Computed values

chlorine loss from adsorbed MoOCl4 (MoOCl4* → MoOCl3* + Cl*) on the Mo/Si-terminated (110) slab of tetragonal MoSi2 by rev-vdW-DF2 (remark: it probably has a faster way to split) → d_TS(Mo-Cl), breaking bond 3.33 angstrom, modulus of the imaginary harmonic frequency of the transition structure on a rigid slab 66 cm^-1, q_Bader(ads) at the TS -2.22 e, ZPE correction to E_a,fwd 0.00 eV
MoCl* → Mo* + Cl* on B-precovered Mo(110) (23.2 B/nm²), 1.12 nm² cell by rev-vdW-DF2 → d_TS(Mo-Cl), breaking bond 2.73 angstrom, modulus of the imaginary harmonic frequency of the transition structure on a rigid slab 59 cm^-1, q_Bader(ads) at the TS 0.41 e, ZPE correction to E_a,fwd -0.01 eV
transfer of one chlorine atom from adsorbed Mo(NH)Cl4 to the Mo/N-terminated β-Mo2N(001) surface to leave adsorbed Mo(NH)Cl3 by rev-vdW-DF2 → d_TS(Mo-Cl), breaking bond 3.15 angstrom, modulus of the imaginary harmonic frequency of the transition structure on a rigid slab 83 cm^-1, q_Bader(ads) at the TS -1.49 e, ZPE correction to E_a,fwd -0.02 eV
MoCl* + H* → Mo* + HCl* on Mo5Si3 (110), Si-terminated surface by rev-vdW-DF2 (remark: the saddle is mainly another motion than the bond's breaking) → d_TS(Mo-Cl), breaking bond 5.50 angstrom, Cl–H distance in the transition state, forming bond 1.31 angstrom, modulus of the imaginary harmonic frequency of the transition structure on a rigid slab 154 cm^-1, q_Bader(ads) at the TS -0.02 e, ZPE correction to E_a,fwd -0.03 eV